Computed values

According to ωB97X, gamma-GaSe (R3m) (remark: doubtful: it includes the strain energy of another functional's geometry) has a relative energy E_rel (reference: P63/mmc structure) of -46.58 meV atom⁻¹. According to PBEsol, MgCN2 (I-42d) has a relative energy E_rel (reference: P63/mmc structure) of 93.15 meV atom⁻¹. According to HSE06, Hf2GaC (R-3m) (remark: doubtful: it includes the strain energy of another functional's geometry) has a relative energy E_rel (reference: P63/mmc structure) of 28.01 meV atom⁻¹. At the PET-OMAD-S (machine-learned potential) level, CuGaO2 (I-42d) shows a relative energy E_rel (reference: P63/mmc structure) of 174.2 meV atom⁻¹.